{"formula": "Au4AgCuAl2", "sg": "#166", "xc": "MACE-MPA-0 (machine-learned potential)", "lowest zone-center optical phonon frequency (negative if imaginary) [1/cm]": 31.30}
{"formula": "NiAgCu6", "sg": "Pmm2", "case": "+1% biaxial strain in the (010) plane", "xc": "SG4", "density of electronic states g(E) within roughly 0.2 eV on either side of the Fermi level [states/eV per atom]": 0.405}